Computed values

| compound | space group | case | functional | true tensile stress at 12.5% strain [GPa] | true tensile stress at 15% strain [GPa] |
|---|---|---|---|---|---|
| ruthenium metal (Ru) | P63/mmc | ordered alloy with Ge substituting for 1 of 16 Ru atoms, neutral Ru15Ge supercell, space group P-6m2, uniaxial tension along [0001], all other stress components relaxed | DFT-PBEsol | 35.3 | 34.3 |